Computed values

| Compound | System | Theory | Remark | Fermi-referenced Ir 4f7/2 XPS binding energy calibrated to a single measured peak [eV] | ΔBE(Ir 4f7/2) vs. the substrate peak [eV] | Initial-state component of the Ir 4f7/2 binding energy shift with respect to the substrate line [eV] | Final-state contribution to the Ir 4f7/2 core-level shift relative to the substrate peak [eV] |
|---|---|---|---|---|---|---|---|
| bare Ir(111) slab | surface Ir atom (bonded to 9 Ir, and to F of the adsorbate; level with the adsorbate-free surface's top heavy atom; one of 2 alike) beside reacted XeF2 (split into Xe (on Ir) and 2 × F (on Ir)), surface coverage 0.98 nm⁻² | r2SCAN ΔSCF on r2SCAN+rVV10 geometries | its lab check passed, but had no case like this; other products may be lower | 60.91 | 0.10 | 0.10 | 0.00 |